DFT results

| Compound | Symmetry | System | Functional | Result |
|---|---|---|---|---|
| PbTe2 | Pa-3 | - | r2SCAN | formation energy -0.29 eV per atom |
| Li3Pd4Be16Al | R3m | - | r2SCAN | phonon-limited resistivity at 300 K along the most conductive direction (r2SCAN, with any spin-orbit correction) 17.55 uOhm cm |
| PbS2 | P-3m1 | - | vdW-DF-cx | formation energy -0.04 eV per atom |
| KSrBi2O6 | I-42m | - | r2SCAN | photon-energy span of the optically clear window above the lowest-lying plasmon mode 0.38 eV; width of the hyperbolic energy window 0.05 eV; chroma C* 7; lightness L* 44; color coordinate a* -5; b* (yellowness/blueness) -4 |
| Sb4Se5S | P21/m | - | r2SCAN+rVV10 with the gap of HSE06, with independent particles | thin-film extinction coefficient (k) at λ = 365 nm 3.00; film n at 365 nm 3.89 |
| ZnSb2 | P21/c | temperature: 300 | r2SCAN+rVV10 | lattice contribution to the thermal conductivity at 300 K, maximized over direction (Boltzmann equation, r2SCAN functional) 8.73 W m⁻¹ K⁻¹; average LTC at 300 K excluding isotope scattering, from r2SCAN Boltzmann transport calculations 6.70 W m⁻¹ K⁻¹; 4ph scattering rate Γ_4ph normalised by the total rate for heat-carrying modes at 300 K (BTE with r2SCAN force constants) 12.1 %; phonon MFP at 50% of cumulative κL at 300 K from the Boltzmann transport equation with r2SCAN 140.4 nm; a-axis lattice thermal conductivity at 300 K (r2SCAN, phonon BTE) 5.73 W m⁻¹ K⁻¹; b-axis lattice thermal conductivity at 300 K from the Boltzmann transport equation with r2SCAN 5.64 W m⁻¹ K⁻¹ |
| ZnGaBO4 | R3 | (13-41) surface | r2SCAN | γ_surf 1.11 J/m^2 |
| chalcopyrite CuAlTe2 | - | (101) surface | r2SCAN | γ_surf 0.43 J/m^2 |
| KNaSb2Se4 | P2/c | - | r2SCAN+rVV10 | average volume per atom 29.2 Å3/atom |
| Rh2Si | Pnma | (210) surface | r2SCAN | E_vac − EF 4.88 eV |
| YFeB2 | Pnma | - | r2SCAN | largest atomic magnetic moment 2.03 μB; magnetic polarization J 0.00 T; spin polarization ratio at the Fermi energy (absolute value) 0.00 %; energy advantage of parallel spin alignment over the best alternative arrangement -34 meV per magnetic atom |
| Mn5Ti4O18 | C2/m | - | r2SCAN+U | average volume per atom 10.3 Å3/atom |